alpha-WO₃ in #130; PBE; calculated maximum gap around the Fermi energy 0.942 eV; calculated HOMO-LUMO gap 0.942 eV; vs experimental value: WO3 (P21/c): band gap = 2.7 eV (n-type)
Li₃Ag in #194; PBE; DOS within ~0.4 eV of EF 0.350 states/eV per atom